compound, space group, theory, computed least direct gap [eV], expt.
diamond cubic Si, Fd-3m, HSE06 hybrid DFT, 3.31, "smallest direct gap = 3.4 eV (298 K, at Γ)"
Au1 Ba2 Br1 O2, R-3m, r²SCAN+rVV10, 2.50, -